First-principles data

SOGGA gives TiSiC2 (R3m) (under uniaxial strain of +1% in the [0001] direction) a strain energy per atom of 1.144 meV per atom and a σ (uniaxial, tension positive) of 3.260 GPa.

r2SCAN+SOC gives CaRu2GeAs (I4mm) (-0.5% biaxial strain in the (100) plane) an average volume per atom of 17.9 Å³/atom.

DFT-PBEsol predicts that In2STe2 (Imm2) has a K0 of 22 GPa.

BEEF-vdW predicts that ordered Mg0.2Cd0.8Se (I-4m2) has an electron effective mass m* of 0.09 m_0.

DFT-HSE06 predicts that AgZn2InSe4 (I-42m) has an electron effective mass m* of 0.12 m_0.

DFT-r2SCAN predicts that Mg2CdZnO4 (P-4m2) has an a of 3.308 Å, a unit-cell edge length c of 9.391 Å, a ρ of 4.692 g/cc, an avg. NN distance rNN of 2.002 Å, a minimum distance from Mg to its nearest neighbors of 1.972 Å and a maximum first-shell bond length around magnesium of 1.972 Å.

MS-B86bl gives TiFeIrZn (F-43m) an average volume per atom of 13.4 Å³/atom.

DFT-r2SCAN predicts that SrNiAuZn (R3m) (keeping the SrNiCuZn lattice) has an electronic DOS in a window of about ±0.2 eV centered on the Fermi energy of 0.383 states/eV per atom and an average band velocity magnitude at EF of 5.808 10⁵ m/s.

DD-r2SCANH gives LaAuO2 (R-3m) ((0001) in-plane biaxial strain of +1.5%) a calculated energy band gap of 4.31 eV.

DFT-PBEsol predicts that Zn4SnSiO8 (I-4) (remark: without LO-TO splitting) has an ω_max(Γ) of 845 1/cm.

PET-OMat-S (machine-learned potential) predicts that Cu3VS2Te2 (Cmm2) has a ΔEf of -0.43 eV atom⁻¹.

DFT-HSE06 gives AuCuInGaTe2Se2 (P1) (remark: doubtful: this method may have relaxed the cell to another structure than the given one) a calculated energy band gap of 0.70 eV.

DFT-r2SCAN gives InAl5P4As2 (P3m1) a lowest Γ-point phonon frequency excluding acoustic modes (imaginary reported as negative) of 41.72 1/cm.

r2SCAN+rVV10 predicts that Ta8Co3C (P422) has an average volume per atom of 14.6 Å³/atom.

PBEsol+SOC gives Ti3Co2Cu (P-3m1) a net magnetization of 0.17 μB/atom.

GFN1-xTB (tight binding) predicts that Zr3S2Se4 (P-3m1) ((0001) in-plane biaxial strain of +1%) (remark: doubtful: it relaxed to a cell whose proportions differ from the given one's by over 8%; without LO-TO splitting) has an ω_max(Γ) of 267 1/cm.